| Formula | System | Theory | Remark | Result |
|---|---|---|---|---|
| O vacancy with added N near the amorphous Al2O3/amorphous InGaZn4O7 interface | 0.2 Å from interface 1 on the amorphous Al2O3 side | HSE06 hybrid DFT | one site in one model; the glass itself may hold the carrier; the passivant doesn't stay bonded at the defect; the defect moves or rebonds away from this site; includes a wider rearrangement of the stack; an unsure charge correction; this method missed its lab check | transition level above valence band of amorphous InGaZn4O7 (+5/+4) 0.83 eV |
| substitutional Ga on an Hf site near the amorphous HfO2/amorphous InGaZn4O7 interface | d = 1.0 Å from interface 1 into a-HfO2, local coordination 7 × O | HSE06 hybrid DFT | one site in one model; a metastable level; the glass itself may hold the carrier; this method missed its lab check | transition level above valence band of amorphous InGaZn4O7 (0/-1) 0.53 eV; transition level below conduction band of amorphous InGaZn4O7 (0/-1) 1.94 eV; transition level above valence band of amorphous HfO2 (0/-1) 0.26 eV; transition level below conduction band of amorphous HfO2 (0/-1) 5.29 eV |